First-principles data

Task: estimate the r2SCAN+rVV10 result for N2S3Cl2 (P21).
Answer: formation energy from the elements 0.16 eV/atom